{"formula": "PbB2Se3S", "sg": "C2, No. 5", "xc": "RPA@r²SCAN", "mixing energy relative to PbB2Se4 and PbB2S4 in the I422 structure [meV/atom]": 6.933}
{"formula": "PbB2SeS3", "sg": "C2", "xc": "HSE06", "remark": "doubtful: it includes the strain energy of another functional's geometry", "mixing energy relative to PbB2Se4 and PbB2S4 in the I422 structure [meV/atom]": 3.620}
{"formula": "PbB2Se2S2", "sg": "C2, No. 5", "xc": "SCAN", "remark": "doubtful: it includes the strain energy of another functional's geometry", "mixing energy relative to PbB2Se4 and PbB2S4 in the I422 structure [meV/atom]": 5.216}